Simulation summary

Formula, System, Functional, Remark, Initial-state O 1s binding-energy shift (relative to its element's mean in the defect-free film) [eV], Initial-state O 1s binding-energy shift (relative to the same atom without the defect) [eV]
"InGaZnO4 (amorphous, quench rate = 270 K/ps)", "O atom (bonded to 1 In, 1 Ga and 2 Zn; 3.03 Å from the defect) at an O vacancy (charge +2; the missing O was bonded to 1 In and 3 Zn; nearest metals Zn at 1.9 Å, Zn at 2.1 Å, In at 2.6 Å, Zn at 2.9 Å and Ga at 3.3 Å)", DFT-r2SCAN, "not checked against measurements; a learned potential made the glass; includes a lasting rearrangement of the glass; without the cell's charged background, about 0.2 eV higher per unit of positive charge; with the core hole its sign may differ", 0.47, -0.38